compound, space group, case, method, net magnetization [Bohr magnetons per atom]
Fe3Co2, P4/mmm, -, DFT-PBEsol, 2.3
MnGaB(110) slab, "Cmmm, #65", 11.1 Å thick film, optB88-vdW, 0.3